Calculated properties

1. Mg5 Pt20 Sn1 Zn14 (I4/m, no. 87): BEEF-vdW (remark: doubtful) N(E) within ~0.4 eV of EF 0.236 states/eV per atom
2. IrPt11Pd8Si10 (C2): HSE06 N(E) within ~0.4 eV of EF 0.294 states/eV per atom
3. Ca1 In9 Y2 (P4/mmm, no. 123), Sn dopant on an In site (site 1 of 4), 1 in 18: HISS N(E) within ~0.4 eV of EF 0.393 states/eV per atom
4. C1 Nb2 Si1 (P6₃/mmc, no. 194): PBEsol N(E) within ~0.4 eV of EF 0.382 states/eV per atom
5. C2 N3 Ti4 V1 (R3m, no. 160): HISS N(E) within ~0.4 eV of EF 0.273 states/eV per atom
6. La6RuIr2Rh (R3), neutral Ru-on-Ir antisite (next to 6 La and 1 Ru), 30-atom cell: r2SCAN N(E) within ~0.4 eV of EF 0.532 states/eV per atom
7. B1 Y1 (Cmcm, no. 63): r2SCAN N(E) within ~0.4 eV of EF 0.630 states/eV per atom
8. Ge1 Pd3 (I4/mcm, no. 140): r2SCAN+D3(BJ)-ATM N(E) within ~0.4 eV of EF 0.298 states/eV per atom
9. 1T-phase WSe₂: LDA+SOC N(E) within ~0.4 eV of EF 0.458 states/eV per atom
10. Al3 Ce1 Ni2 (P6/mmm, no. 191), Sr dopant on a Ce site, 1 in 6: r2SCAN+rVV10+SOC N(E) within ~0.4 eV of EF 1.134 states/eV per atom
11. Co3 Ni4 W1 (I4/mmm, no. 139), neutral H in an interstitial position, 32-atom cell: r2SCAN N(E) within ~0.4 eV of EF 0.781 states/eV per atom, spin polarization P close to the Fermi level -42.21 %, total spin moment ms of the cell 24.87 μ_B, largest on-site spin moment 2.086 μ_B
12. Ni4 Sc2 Si4 Zr1 (Immm, no. 71), Ge dopant on a Si site (9-fold site), 25% Ge: PBEsol N(E) within ~0.4 eV of EF 0.510 states/eV per atom
13. Cu1 Mn1 Ti4 (P4/mmm, no. 123), Zr dopant on a Ti site (13-fold site), 1 in 16: r2SCAN N(E) within ~0.4 eV of EF 1.229 states/eV per atom
14. La2ZnIn (P4/mmm): HSE06 N(E) within ~0.4 eV of EF 0.681 states/eV per atom
15. O6 Sc1 Sr2 Zr1 (P2₁/c, no. 14), neutral Zr vacancy, 40-atom cell: SOGGA N(E) within ~0.4 eV of EF 1.005 states/eV per atom
16. Ge1 Si1 Ti4 (P4/mcc, no. 124), neutral Ti vacancy, 24-atom cell: PBEsol N(E) within ~0.4 eV of EF 0.890 states/eV per atom
17. NbMo3Se4Te4 (P3m1): r2SCAN N(E) within ~0.4 eV of EF 0.310 states/eV per atom
18. In2 Li1 Pt1 (Fm3̄m, no. 225), neutral Pt vacancy, 32-atom cell: LDA N(E) within ~0.4 eV of EF 0.260 states/eV per atom
19. C2 Hf7 N2 Zr1 (C2, no. 5): r2SCAN N(E) within ~0.4 eV of EF 0.405 states/eV per atom, formation energy referenced to the I4̄m2 phases of Zr₄CN and Hf₄CN -3.070 meV per atom
20. Ni1 Pd3 Sb8 (R3̄, no. 148): r2SCAN N(E) within ~0.4 eV of EF 0.327 states/eV per atom
21. Ag1 Pd2 Se4 (Fd3̄m, no. 227), neutral Ag-on-Se antisite defect, 56-atom cell: HSE06 N(E) within ~0.4 eV of EF 0.377 states/eV per atom
22. Al1 Cu1 Rh1 (Fmmm, no. 69): PBEsol N(E) within ~0.4 eV of EF 0.393 states/eV per atom
23. Ag3 Pd4 (C2/m, no. 12): r2SCAN N(E) within ~0.4 eV of EF 0.790 states/eV per atom
24. Sc2Pt4AlGe (Amm2), neutral Al-on-Pt antisite (next to 2 Al, 1 Ge, 4 Pt and 4 Sc), 24-atom cell: PBEsol N(E) within ~0.4 eV of EF 0.336 states/eV per atom